Simulation summary

We ran DFT (PBEsol) on RhRu3 [P-6m2, no. 187] and found that its Debye characteristic temperature from elastic data is 538.4 K. When diamond (C) (-0.5% biaxial strain in the (001) plane) is calculated with Tersoff (force field), the strain energy per atom is 1.058 meV/atom and the average of the two in-plane principal stresses (tension taken as positive) is -6.040 GPa.